DFT results

Compound, Case, Method, Remark, Result
hydrogenated amorphous silicon nitride (SiN:H) with 20% H (modelled as Si44N62H26), "reaction Si-H + H2S → Si-SH + H2 of one molecule with one Si-H bond, at one 1.48 Å bond picked as typical, with the attacked Si bonded to 1 H and 3 N, and the leaving H to 1 Si, at the transition state", r2SCAN+rVV10, the glass is a bond-switching model, "imaginary vibrational frequency with the remaining glass atoms frozen 695 1/cm; internuclear distance r between the attacked silicon and the leaving hydrogen 1.70 Å; r(Si_attacked–S_molecule) 2.35 Å; S–H distance (S from the molecule, H the transferred atom) 1.79 Å; H···H separation (leaving atom to transferred atom) 0.92 Å"
amorphous HfF4, "reaction Hf(CO)* + 4 F* → Hf vacancy + HfF4(CO)(g) at a top Hf atom (originally bonded to 6 F), periodic surface cell, 1.39 nm² in area", HSE06-D3(BJ)//r2SCAN+rVV10, not checked against measurements; one site of one small amorphous model, ΔE_des of the etch product 2.89 eV